{"compound": "magnesium mercury zinc telluride (Mg2HgZn2Te5)", "space_group": "R3m", "method": "GGA-PBE", "volume per atom [Å^3/atom]": 32.9}
{"compound": "In6SbAs4P", "space_group": "Cm", "method": "BLYP", "computed VBM–CBM gap [eV]": 0.00}